Computed values

orthorhombic GeH4 [C2221]
functional: r2SCAN+D4
atomic volume: 12.3 Å³/atom

hexagonal ScMnCo4 [P63mc]
functional: r2SCAN
atomic volume: 13.0 Å³/atom